DFT results

| formula | system | method | remark | result |
|---|---|---|---|---|
| crystalline Ni3Ti on amorphous HfO2 with 2 O/nm² between them | - | r2SCAN with HSE06 band edges | a learned potential made the glass; doubtful | hole injection barrier 3.858 eV |
| titanium aluminide (101)/β-gallia-structured alumina(100) | - | r2SCAN+rVV10 | - | interface distance d$_{int}$ 2.33 Å |
| P63/mmc Ru(10-11) on F-43m BAs(110) | - | r2SCAN+rVV10 | - | closest atomic contact across the interface 2.09 Å; interface dipole Δ 0.10 eV |
| P-3m1 Hf2N2S(01-11) on I-42d SiO2(001) | - | r2SCAN+rVV10 | - | closest atomic contact across the interface 1.69 Å; interface dipole Δ -2.31 eV |
| platinum(100)/hafnium diselenide monolayer contact | - | r2SCAN+rVV10 | the sheet didn't stay whole | unrelaxed interfacial cleavage energy 2.146 J/m²; vertical distance between the monolayer and the surface 2.336 Å; contact work function 5.814 eV; E$_{vac}$(with sheet) − E$_{vac}$(without sheet) -0.667 eV |
| trigonal tellurium(10$\bar{1}$0) with a t-ZrO$_{2}$(001) overlayer | - | r2SCAN+rVV10 | - | interface separation energy 0.34 J/m²; closest atomic contact across the interface 2.85 Å; interface dipole Δ 0.51 eV |
| substitutional Se on Ge or Si sites at the Si$_{0.5}$Ge$_{0.5}$/Ge(001) interface | impurity sheet density 1.55×10¹⁴ cm⁻² | r²SCAN | the alloy is an ordered stand-in | site energy w.r.t. the main interface site (substitutional, bulk-like Ge) 0.19 eV; energy change on moving the solute from the main interface site to a substitutional site in the 6th Ge atomic layer 0.19 eV; E(Ge site, 3rd atomic layer of Ge) − E(main interface site) 0.18 eV; site energy when replacing a host atom in the second germanium atomic layer, with the main interface site taken as zero 0.15 eV; relative energy when substituting for Ge in the first Ge atomic layer (main interface site = 0) 0.15 eV; energy with respect to the main interfacial site when replacing silicon in the first atomic layer of Si$_{0.5}$Ge$_{0.5}$ 0.14 eV |
| Ti$_{3}$Ir/aluminum arsenide (110) contact | - | r²SCAN | - | interface energy per unit area 0.37 J/m² |